DFT results

With optPBE-vdW, we obtain for 4Hc-TaSe2 a N(E) within ~0.4 eV of EF of 0.676 states/eV per atom.

Calculations on the Cd_Pt defect in L12-ordered Pt3Cr (1 in 24) with PET-OMat-S (machine-learned potential) yield a substitutional energy of 0.38 eV.

Calculations on the O_i (q = 0) defect in RhCuCa3O6 in #15 (44-atom cell) with GGA-PBEsol yield a max. displacement of host atoms of 0.426 Å.

Calculations on a (11-20)-oriented ZnCuPt2 surface in #166 (5.5 Å film) with r2SCAN+SOC yield a N(E) within ~0.2 eV of EF of 0.555 states/eV per atom.

With GAM, we obtain for a (100)-oriented SnCuAg2Se4 surface in #82 (5.9 Å film) an electron work function of 4.94 eV.

With HSE, we obtain for a (100) film of Tc2P3 (about 10 Å thick, with As for the outermost P) an electron work function of 5.03 eV.

With MACE-MPA-0+D3(BJ) (machine-learned potential), we obtain for the Ti_Sn (q = 0) defect (site 2 of 3) in Sn3TiS2Se6 in #156 (36-atom cell, from the pure elements) a defect formation enthalpy ΔHf of -1.87 eV.

With LDA, we obtain for a neutral Ge vacancy (site 8 of 13) in SnGe13 in Cm (42-atom cell, Ge-rich) (remark: doubtful: it includes the strain energy of another functional's geometry) a defect formation enthalpy ΔHf of 2.58 eV.

Calculations on Sr2MgS2I2 in I4/mmm with HSE yield a C44 of 11.41 GPa, a Poisson's ratio (Hill) of 0.284, a longitudinal sound velocity vl (polycrystalline) of 3.815 km/s, a shear sound speed (polycrystalline) of 2.096 km/s and a θD^el of 225.0 K.

With r²SCAN, we obtain for the Ga_Si defect (site 5 of 5) in Ni3PtSi5 in #156 (1 in 20) a substitutional energy of 0.20 eV.

With HSE, we obtain for the V_As (q = 0) defect (site 3 of 4) in AlIn5As6 in #146 (48-atom cell, from the pure elements) (remark: doubtful: it includes the strain energy of another functional's geometry) a defect formation enthalpy ΔHf of 2.85 eV.

With r²SCAN, we obtain for the Sb_Cu defect in SnHgCu2Te4 in #121 (1 in 10) a lattice parameter along the a axis of 6.334 Å, a lattice parameter c of 12.54 Å, a ⟨dNN⟩ (dopant site, 4-fold coordination) of 3.005 Å and an atomic volume change ΔΩ/Ω0 of 3.862 %.

Calculations on the Te_I defect in Tl6SI4 in #128 (1 in 16) with r²SCAN yield a calculated width of the largest electronic gap close to EF of 1.557 eV and a calculated highest occupied to lowest unoccupied eigenvalue gap of 0.025 eV. Measurements on undoped Tl6SI4 (P4/mnc) find a band gap of 2.04 eV.

With MS0, we obtain for a 2D sheet of ordered ReS0.5Se1.5 in #2 (1 layer) (remark: doubtful: it includes the strain energy of another functional's geometry) an E_form of -0.38 eV atom⁻¹.

Calculations on Ga5ZnCu9Y3 in #155 (middle pair) with BEEF-vdW (remark: doubtful: it includes the strain energy of another functional's geometry) yield an E_int of the pair (< 0 for attraction) of 0.007 eV.

With HSE12, we obtain for a (100)-oriented CoMn3 surface in #139 (3.5 Å film) (remark: doubtful) an electron work function of 3.67 eV.

Calculations on a (11-20)-oriented In2NiPt3La2 surface in #156 (9.1 Å film) with HISS yield an electron work function of 3.57 eV.

With GGA-PBEsol, we obtain for B substituting for C in CN in Pnnm (1 in 16) a calculated width of the largest electronic gap close to EF of 3.286 eV and a calculated highest occupied to lowest unoccupied eigenvalue gap of 0.000 eV.

With GGA-PBEsol, we obtain for a thin (001)-oriented layer of AlCu3Ag2 (about 13 Å thick (on the ordered crystal's own axes), with Ni for the outermost Ag) an electron work function of 4.81 eV.

With MS-B86bl, we obtain for the (110) surface of AuIn8 in I4/mmm (13.9 Å film) a N(E) within ~0.2 eV of EF of 0.407 states/eV per atom.

Calculations on Hf5Zn in Cmmm with PET-OMat-S (machine-learned potential) yield a bulk modulus B0 of 94 GPa.

Calculations on a (101)-oriented Co3Rh2 surface in #139 (5.1 Å film) with GGA-PBEsol yield a surface energy of 2.76 J m⁻².

With r²SCAN, we obtain for a (101)-oriented Cu5Ni4 surface in #139 (9.5 Å film) a total magnetic moment per atom of 0.23 μB/atom.

With GGA-PBEsol, we obtain for WNb2SiGe5 in #5 a N(E) within ~0.4 eV of EF of 0.348 states/eV per atom, a Voigt–Reuss–Hill shear modulus of 126.6 GPa, a Hill Young's modulus EH of 305.5 GPa, a highest Gamma-point phonon wavenumber of the calculated cell of 371.6 cm^-1, a ΔE_mix vs. C222 Nb2WSi6 and C222 Nb2WGe6 of 9.979 meV per atom and a Poisson's ratio (Hill) of 0.207.

Calculations on the V_Ir (q = 0) defect (next to 10 Ir and 2 Mo) in Ir7Mo in #225 (32-atom cell, Ir-rich) with SCAN (remark: doubtful: it includes the strain energy of another functional's geometry) yield a defect formation enthalpy ΔHf of 2.67 eV.

Calculations on AlCo2Zr2 in #12 with PBEsol+DMFT yield a largest local d moment surviving at long times in the paramagnet of 0.129 μB, a maximum short-time (τ = 0) d-shell moment of 1.429 μB and a mass enhancement m*/m of 1.156.

Calculations on a (11-20)-oriented Hg2NaRbBr6 surface in #148 (14.2 Å film) with HSE (remark: doubtful: it includes the strain energy of another functional's geometry) yield a surface energy of 0.00 J m⁻².

With GGA-PBEsol, we obtain for CoFeGe4 in #65 a volume per atom of 16.3 A^3/atom.

With mTASK, we obtain for a 2D sheet of NdBr3 in #63 (1 layer) a hole effective mass mh* harmonically averaged over directions of 0.571 m_0 and a maximum atom-resolved spin moment of 2.935 μB.

With PET-OMat-S (machine-learned potential), we obtain for MoMn3V4 in #229 an E_form of -0.22 eV atom⁻¹.

Calculations on ordered VSe1.75S0.25 in #156 with rVV10 yield an E_form of -0.68 eV atom⁻¹.

Calculations on RhSnBaGe2 in #42 with BEEF-vdW yield a N(E) within ~0.4 eV of EF of 0.455 states/eV per atom.